- VTiAs in P4/nmm, #129, (100) facet, 10.6 Å thick film: r²SCAN mean nearest-neighbour distance 2.530 Å, film thickness t from the outermost nuclear positions 9.172 Å, closest atom–atom distance 2.447 Å
- anatase-type zirconia, (110) facet, 4.2 Å thick film: r²SCAN mean nearest-neighbour distance 1.973 Å, film thickness t from the outermost nuclear positions 2.930 Å, closest atom–atom distance 1.936 Å
- HgP2 in P4_32_12, #96, (001) facet, 19.6 Å thick film: HSE mean nearest-neighbour distance 2.283 Å, film thickness t from the outermost nuclear positions 17.53 Å, closest atom–atom distance 2.172 Å
- Ir5Fe4V4 in I4/m, #87, (100) facet, 9.4 Å thick film: GGA-PBEsol (remark: doubtful) mean nearest-neighbour distance 2.456 Å, film thickness t from the outermost nuclear positions 9.038 Å, closest atom–atom distance 2.427 Å
- AuNaI3 in C2/m, #12, (010) facet, 8.1 Å thick film: r²SCAN mean nearest-neighbour distance 2.723 Å, film thickness t from the outermost nuclear positions 7.068 Å, closest atom–atom distance 2.584 Å
- Ni2LaMgAs2 in P-3m1, #164, (10-10) facet, 10.7 Å thick film: r²SCAN mean nearest-neighbour distance 2.495 Å, film thickness t from the outermost nuclear positions 9.537 Å, closest atom–atom distance 2.224 Å
- Cu2Pd5Sb in I4/mmm, #139, (100) facet, 4.0 Å thick film: r²SCAN mean nearest-neighbour distance 2.563 Å, film thickness t from the outermost nuclear positions 2.419 Å, closest atom–atom distance 2.515 Å
- SnAg5 in Cmmm, #65, (100) facet, 4.2 Å thick film: r²SCAN mean nearest-neighbour distance 2.843 Å, film thickness t from the outermost nuclear positions 2.622 Å, closest atom–atom distance 2.799 Å
- UCs2I6 in P-3m1, #164, (10-10) facet, 14.3 Å thick film: GGA-PBEsol mean nearest-neighbour distance 3.179 Å, film thickness t from the outermost nuclear positions 12.01 Å, closest atom–atom distance 2.947 Å
- In3Zr2Sc in Cmmm, #65, (010) facet, 13.3 Å thick film: r²SCAN mean nearest-neighbour distance 3.108 Å, film thickness t from the outermost nuclear positions 11.41 Å, closest atom–atom distance 3.079 Å
- cobalt(II) telluride in P4/nmm, #129, two-dimensional structure, 4-layer slab: r²SCAN+rVV10 mean nearest-neighbour distance 2.454 Å, height difference Δz between the highest and lowest atoms 21.37 Å, mean layer spacing 6.049 Å
- ScSmSi in I4/mmm, #139, (001) facet, 7.8 Å thick film: GGA-PBEsol mean nearest-neighbour distance 2.934 Å, film thickness t from the outermost nuclear positions 5.462 Å, closest atom–atom distance 2.844 Å